Calculated properties

According to G0W0 from PBE, ferroelectric Sn₂P₂S₆ (r2SCAN-optimized structure) has a computed minimum direct band gap of 3.16 eV.

At the CAM-B3LYP level, layered LiCoO₂ (based on the r²SCAN + U crystal structure) shows a computed band-gap energy of 7.68 eV.